Simulation summary

Formula; Symmetry; Functional; Volume per atom [Å3/atom]
VLiTe₂; P6₃/mmc; r²SCAN; 22